rhombohedral Ag₂NiO₂ in R-3m, #166
functional: PBEsol
formation energy: -0.45 eV/atom

monoclinic CuNi(SeO₃)₂ in P2₁/c, #14
functional: r²SCAN+U
formation energy: -0.95 eV/atom

cubic lithium iodide in Im-3, #204
functional: HSE06
formation energy: -1.23 eV/atom
experimental value: LiI (NaCl type, Fm-3m): formation enthalpy -271.1 kJ/mol, or -1.405 eV/atom (298 K)

tetragonal NdAuBi₂ in P4/nmm, #129
functional: r²SCAN+rVV10
formation energy: -0.67 eV/atom

tetragonal CeNiSi in I4₁md, #109
functional: r2SCAN
formation energy: -0.74 eV/atom

tetragonal Pt₂CuCd in P4/mmm, #123, NSP calculation
functional: r2SCAN
formation energy: -0.28 eV/atom

Ca6Rh in P-31m
functional: r²SCAN+rVV10
formation energy: -0.16 eV/atom

NiPdCl6 in R-3
functional: r²SCAN+rVV10
formation energy: -0.73 eV/atom

rhombohedral RbTeF₇ in R3m, #160
functional: PBE
formation energy: -2.13 eV/atom

rhombohedral MgCdTe₂ in R3m, #160
functional: r2SCAN
formation energy: -0.81 eV/atom

tetragonal CaAu₂ in I4/mmm, #139, NSP calculation
functional: r2SCAN
formation energy: -0.71 eV/atom

orthorhombic cobalt tetrafluoride in Cmce, #64
functional: r²SCAN+U
formation energy: -1.68 eV/atom

Rb2ScGaCl6 in I4/m
functional: r²SCAN+rVV10
formation energy: -2.12 eV/atom

Li7NiN2 in R-3m
functional: r2SCAN
formation energy: -0.32 eV/atom

K2U3O9 in P4mm
functional: r2SCAN
formation energy: -3.21 eV/atom

orthorhombic TlCuTe₄ in P2₁2₁2₁, #19
functional: r²SCAN+rVV10
formation energy: -0.10 eV/atom

Li5Cu2C12 in P-6m2
functional: PBE
formation energy: 0.03 eV/atom

CsHg2Zn2Sb3 in P63/mmc
functional: r²SCAN+rVV10
formation energy: -0.12 eV/atom

tetragonal La₂CeNiO₆ in P4/mmm, #123
functional: PBE
formation energy: -2.86 eV/atom

orthorhombic vanadium monoxide in Pmmn, #59
functional: r²SCAN+rVV10
formation energy: -2.28 eV/atom
experimental value: VO (Fm-3m): formation enthalpy -432 kJ/mol, or -2.239 eV/atom (298 K)

Na2PuF8 in I4/mmm
functional: r2SCAN
formation energy: -2.98 eV/atom

Bi3CoRu3O13 in Cm
functional: r2SCAN
formation energy: -1.20 eV/atom

orthorhombic Cs₂K₇Br₉ in Amm2, #38
functional: r²SCAN+rVV10
formation energy: -1.91 eV/atom

YCo2NiZn2 in P6/mmm
functional: r2SCAN
formation energy: -0.20 eV/atom

Ru2TiSb in I4/mmm
functional: r2SCAN
formation energy: -0.50 eV/atom

cubic SFRO in Fm-3m, #225
functional: r²SCAN+U
formation energy: -2.49 eV/atom

orthorhombic LiPt₄Zn₃ in Pmmm, #47
functional: r2SCAN
formation energy: -0.62 eV/atom

cubic Rb₂NaMoF₆ in Fm-3m, #225
functional: PBEsol
formation energy: -2.62 eV/atom

CaGd4O4(BO3)2 in P-1
functional: r2SCAN
formation energy: -3.39 eV/atom

BiBO3 in R-3c
functional: r2SCAN
formation energy: -1.97 eV/atom

tetragonal CuHfNS in P4/nmm, #129
functional: r2SCAN
formation energy: -1.14 eV/atom

B1 potassium chloride
functional: PBE
formation energy: -2.00 eV/atom
experimental value: formation enthalpy -435.9 kJ/mol, or -2.259 eV/atom (sylvite, 298 K)